DFT results

TiPtCu2 in P42/mnm by r2SCAN meta-GGA → ρ_calc 11.41 g/cm³, decomposition energy (negative if stable) -26 meV per atom, cohesive energy 5.08 eV atom⁻¹, electronic density of states at the Fermi level N(E_F) 0.29 per eV per atom
YNiRuIrPdZn in P21/c by r2SCAN meta-GGA → ρ_calc 10.79 g/cm³, decomposition energy (negative if stable) 85 meV per atom, cohesive energy 5.09 eV atom⁻¹, electronic density of states at the Fermi level N(E_F) 0.68 per eV per atom
CuCrO4 in Cmcm by r2SCAN+U → ρ_calc 4.28 g/cm³, decomposition energy (negative if stable) 11 meV per atom
RhV2O5 in C2/c by r2SCAN+U → ρ_calc 5.71 g/cm³, electronic density of states at the Fermi level N(E_F) 0.126 per eV per atom